Computed values

At the DFT-HSE06 level, Ni on Zn's site in wurtzite ZnO [P63mc] (charge 0, spin 1, about Cs symmetry, nucleus: Ni with 4 O at 1.96 to 1.99 Å, part of the defect and with the most spin) (remark: transition-metal guests' couplings missed their lab check; much of the isotropic part may be the PAW potential's error; the orbital term is left out, and may be large) shows a smallest-magnitude principal value of the ⁶¹Ni hyperfine tensor of 46.1 MHz, a principal component of A(⁶¹Ni) with the second-largest absolute value of 50.9 MHz, a ⁶¹Ni A-tensor principal value of greatest magnitude of 82.1 MHz and a core spin-polarization part of the ⁶¹Ni Fermi contact interaction of 88.0 MHz.